{"compound": "a single Ni adatom on Rh(111) under 3% of biaxial compression", "method": "GGA-PBEsol", "remark": "the same calculation in r2SCAN+rVV10 missed its lab check on metal adatoms; functionals disagree on its spin", "adsorption energy relative to the free atom (negative = bound) [eV]": -4.272}
{"compound": "a single Cr adatom on W(110)", "method": "r²SCAN+rVV10", "remark": "this method missed its lab check on metal adatoms; functionals disagree on its spin", "adsorption energy relative to the free atom (negative = bound) [eV]": -3.328}